DFT results

compound  symmetry  case  method  remark  carbon-13 contact hyperfine coupling [MHz]  anisotropic ¹³C HFC A_aniso (A∥ = A_iso + 2A_aniso) [MHz]  net spin within the atom's Voronoi cell [electrons]
4H-SiC  P63mc  Be–Al defect pair (Be_Si–Al_Si), 4H polytype, charge -1, spin 1, on the hexagonal site of Si and the hexagonal site of Si, about C1 symmetry, nucleus: C with 3 Si at 1.85 to 1.87 Å and 1 Al at 2.01 Å, 5.46 Å from the atom with the most spin  PBEsol on HSE06 geometries  the ground state is unsure  5.05  5.22  0.109